## layered hexagonal (held flat) ZnO with Ca on 16.7% of the cation sites, stress-free, one quasi-random Zn40Ca8O48 cell
r2SCAN+rVV10 results
effective coordination of Zn atoms: 4.3
average bond length of Zn: 2.030 Å
effective coordination of Ca atoms: 4.9
average bond length of Ca: 2.230 Å
effective coordination of O atoms: 4.3
average bond length of O: 2.055 Å

## cobalt-doped ZnO, rocksalt phase, doping level 8.33% of cation sites, cell and ions relaxed to zero stress, single Zn₄₄Co₄O₄₈ SQS cell
r2SCAN+rVV10 results
effective coordination of Zn atoms: 6.0
average bond length of Zn: 2.126 Å
effective coordination of Co atoms: 6.0
average bond length of Co: 2.125 Å
effective coordination of O atoms: 6.0
average bond length of O: 2.126 Å